Simulation summary

Ru(0001) with a quarter monolayer of atomic oxygen adsorbed at hcp hollows in a (2×2) arrangement, surface Ru atom (bonded to 9 Ru, and to C of the adsorbate; 1.2 Å below the adsorbate-free surface's top heavy atom; one of 3 alike) beside reacted hexafluorobutadiene (split into F (on Ru) and C4F5 (on O and Ru)), adsorption density 0.99 nm⁻²; r2SCAN+rVV10 (remark: other products may be lower); shortest bond length Ru-Ru: 2.55 Å; longest bond length Ru-Ru: 2.76 Å; bond length Ru-C (to the adsorbate): 2.08 Å